Calculated properties

amorphous SiO2 with 4.1 OH per nm², band of the symmetric C-H stretch of CH3 bonded to N (3 modes per cell) at the reacting site before the step O-H* + O-Hf(NEtMe)3* → (O)2Hf(NEtMe)2* + HNEtMe (earlier: Hf(NEtMe)4 binds at O-H and loses NEtMe as HNEtMe), 1.5 nm² cell
functional: rev-vdW-DF2
remark: such values missed their lab check in r2SCAN+rVV10; one small patch, and a learned potential made the glass
harmonic wavenumber (intensity-weighted mean): 2870 cm-1

alpha-Al2O3, missing O atom, charge 0
functional: r²SCAN
remark: such values missed their lab check
initial-state O 1s binding-energy shift from the perfect crystal (mean over 2 atoms 2.5 Å from the defect's centre): 0.18 eV
initial-state O 1s binding-energy shift from the perfect crystal (mean over 2 atoms 2.6 Å from the defect's centre): 0.09 eV
initial-state O 1s binding-energy shift from the perfect crystal (mean over 4 atoms 2.7 Å from the defect's centre): 0.04 eV
initial-state O 1s binding-energy shift from the perfect crystal (mean over 4 atoms 2.9 Å from the defect's centre): 0.00 eV
initial-state O 1s binding-energy shift from the perfect crystal (mean over 2 atoms 3.8 Å from the defect's centre): -0.12 eV

gaseous TaO2⁺, cation of: tantalum dioxide
functional: ωB97M-V//ωB97X-D3(BJ)
ground-state spin multiplicity: 1

gaseous Si(CF3)F2, name: difluoro(trifluoromethyl)silicon
functional: binary-encounter-Bethe (BEB) theory on Hartree-Fock orbitals with an ωB97M-V threshold
remark: not checked against measurements
total electron-impact ionization cross section at 100 eV: 8.11 Å²
total electron-impact ionization cross section at 200 eV: 7.56 Å²
total electron-impact ionization cross section at 500 eV: 5.06 Å²
total electron-impact ionization cross section at 1000 eV: 3.24 Å²

overlayer of N(CH3)2 on Si-terminated NbSi2(10-12), 1.53 nm² cell
functional: r²SCAN+rVV10//rev-vdW-DF2
remark: not checked against measurements; the surface itself rearranges; a forced packing, past saturation; may be far too high, as forms that rebuild the surface were set aside
mean formation energy per adsorbate (7.8 per nm², against CH4(g), NH3(g) and H2(g)): 2.91 eV

La5Ru3Al2 in I2_13, r2SCAN structure
functional: r²SCAN + SOC + Boltzmann transport with a constant relaxation time
remark: the same calculation in r2SCAN missed its lab check on Hall coefficients for a constant mean free path
ordinary weak-field Hall coefficient at 295 K (negative if electron-like): 0.265 ×10⁻¹⁰ m³/C

interstitial H in amorphous In-Ga-Zn oxide (In:Ga:Zn = 2:2:1), charge -1, as a hydroxyl whose O is bonded to Zn at 2.00 Å, Ga at 2.01 Å, In at 2.31 Å, with the next O 2.08 Å from H
functional: r²SCAN
remark: a learned potential made the glass; this method's wavenumbers just missed their lab check
harmonic O-H stretch wavenumber: 3561 cm-1
O-H bond length: 0.975 Å
Bader charge of H: 0.60 e

appearance of H⁺ from gaseous Ge2H4 under electron impact (co-products: GeH2GeH + 2 e⁻), parent molecule: digermene
functional: PBE0-D3(BJ)//ωB97X-D3(BJ)
remark: not checked against measurements
thermochemical threshold energy at 0 K: 16.34 eV

the gas-phase ligand exchange Ta((CH3)3CN)(N(CH3)2)3 + Si2H6 → TaH((CH3)3CN)(N(CH3)2)2 + CH3N(CH3)SiH2SiH3
functional: transition-state theory with Eckart tunneling on PW6B95-D3(BJ)//ωB97X-D3(BJ)
remark: not checked against measurements
log10 of the rate constant in cm³ molecule⁻¹ s⁻¹ (100 °C, high-pressure limit): -19.4
log10 of the rate constant in cm³ molecule⁻¹ s⁻¹ (200 °C, high-pressure limit): -18.8
log10 of the rate constant in cm³ molecule⁻¹ s⁻¹ (300 °C, high-pressure limit): -18.3
log10 of the rate constant in cm³ molecule⁻¹ s⁻¹ (400 °C, high-pressure limit): -17.9

gas-phase dissociative electron attachment e⁻ + Mo(NtBu)Cl → Mo(NtBu)⁻ + Cl
functional: r²SCAN-D4//ωB97X-D3(BJ)
remark: not checked against measurements
thermochemical threshold energy at 0 K: 4.44 eV

amorphous In-Ga-Zn oxide (In:Ga:Zn = 5:1:6), O atom (bonded to 3 In and 1 Zn at 1.97 to 2.18 Å), defect-free, quenched sample 3
functional: HSE06 on r²SCAN geometries
remark: such values missed their lab check; a learned potential made the glass; the sign means little, as η is near 1
quadrupole coupling C_Q of ¹⁷O: -1.53 MHz

dissociation of adsorbed Mo(NH)I3 into adsorbed Mo(NH)I2 and I on Mo/N-terminated β-Mo2N(001)
functional: RPBE//rev-vdW-DF2
remark: the program warned about an electronic state
activation barrier from the adsorbed reactant: 0.04 eV

gas-phase dissociative ionization e⁻ + CoCl2(OMe2) → CoCl(OMe2) + Cl⁺ + 2 e⁻
functional: PBE0-D3(BJ)//ωB97X-D3(BJ)
remark: not checked against measurements
thermochemical threshold energy at 0 K: 16.84 eV

amorphous In-Ga-Zn-O (In:Ga:Zn = 10:1:1), O atom (bonded to 3 In and 1 Zn at 1.95 to 2.30 Å), defect-free, quenched sample 1
functional: r²SCAN with semicore states
remark: such values missed their lab check; a learned potential made the glass
quadrupole coupling C_Q of ¹⁷O: 2.20 MHz

SiO2 on Si(001) under 1.5% biaxial tension, Si dangling bond (backed by three Si, a centre of the Pb family) near the interface, 0.9 Å into the Si from interface 1
functional: HSE
remark: one site in one model
net spin moment (charge state +1): 0.00 μB
length of the Si atom's shortest bond, to Si (charge state +1): 2.293 Å
intrinsic atomic orbital (IAO) charge of the Si atom (charge state +1): 0.17 e

hydroxylated m-HfO2(-111) slab with 2.3 singly coordinated and 2.3 bridge-bonded OH groups per nm² of surface, B atom (bonded to 4 H and B; one of 2 alike) of intact adsorbed B2H6, coverage 0.76 per nm²
functional: HSE06 ΔSCF on r²SCAN+rVV10 geometries
remark: not checked against measurements; at best metastable, as a reacted form is lower
core-level B 1s binding-energy shift (relative to B bonded to 4 H and B in gaseous B2H6): -1.16 eV

gaseous SiOF2⁺, doublet, cation of: difluorooxosilicon
functional: ωB97X-D3(BJ)
Si-O distance: 1.615 Å
Si-F distance (center to ligand): 1.525 Å
F-Si-F angle: 122 degrees
F-Si-O angle: 119 degrees

gas-phase fragmentation reaction [RuBr2(CO)3]⁺ → [CO]⁺ + RuBr2(CO)2
functional: ωB97M-V//ωB97X-D3(BJ)
remark: not checked against measurements
dissociation energy at 0 K: 6.60 eV

reaction LuH2(g) → LuH(g) + H(g)
functional: CCSD(T)//ωB97X-D3(BJ)
remark: not checked against measurements
bond dissociation energy at 0 K: 2.16 eV

Ru(0001) with adsorbed SiHF3
functional: optB88-vdW//rev-vdW-DF2
remark: the same calculation in rev-vdW-DF2 missed its lab check on binding energies
harmonic free energy of adsorption at 10 Pa (200 °C): 0.80 eV
harmonic free energy of adsorption at 10 Pa (300 °C): 1.02 eV
harmonic free energy of adsorption at 10 Pa (400 °C): 1.22 eV

fluorine-doped silicate glass (SiOF) with 7 at% F (Si36F8O68 supercell), reaction Si-O + HCl → Si-Cl + H-O of one molecule with one Si-O bond, at one 1.59 Å bond picked as typical, with the attacked Si bonded to 1 F and 3 O, and the leaving O to 2 Si at an angle of 153° to the bond
functional: r²SCAN+rVV10
remark: the glass is a bond-switching model; rough, as the saddle's unstable mode wasn't resolved; the attacked bond doesn't fully break
zero-point correction to the transition-state energy (relative to the free gas and the empty glass): 0.11 eV

two-atom system of uncharged Ti and Kr in free space, lowest electronic state found
functional: scalar-relativistic r²SCAN
energy of the next electron configuration found above the lowest (1.1 Å apart): 0.40 eV
energy of the next electron configuration found above the lowest (1.2 Å apart): 0.49 eV
energy of the next electron configuration found above the lowest (1.3 Å apart): 0.25 eV
energy of the next electron configuration found above the lowest (1.4 Å apart): 0.03 eV
energy of the next electron configuration found above the lowest (1.5 Å apart): 0.03 eV
energy of the next electron configuration found above the lowest (1.6 Å apart): 0.02 eV

gaseous WO2(NEtMe)2, name: bis(ethylmethylamido)dioxotungsten
functional: ωB97M-V without VV10//ωB97X-D3(BJ)
dipole moment: 5.05 D

Hf in place of Al at the 180° domain wall on (10-10) in wurtzite AlN, the zigzag inversion boundary IDB*, charge +1, one defect per 185 Å² of wall, wall moving held flat
functional: PBEsol on r²SCAN+rVV10 geometries
remark: not checked against measurements
barrier for the same area of wall without the defect: 5.594 eV